ZrTi2HfN4 (P4mm) by MACE-MPA-0 (machine-learned potential) (remark: without LO-TO splitting) => highest optical phonon frequency at Γ 567 cm-1